Simulation summary

Compound & Space group & System & Method & Remark & Result \\
\hline
La2O2Sb & I4/mmm & - & DFT (PBEsol) & doubtful & average DOS within approximately ±0.2 eV of the Fermi level 0.172 states/eV per atom \\
A15 AsV3 & Pm-3n & +1.5% equibiaxial strain in (110) & DFT (PBE) & - & lowest q = 0 optical phonon frequency ν_opt (minus sign if imaginary) 138.7 cm^-1 \\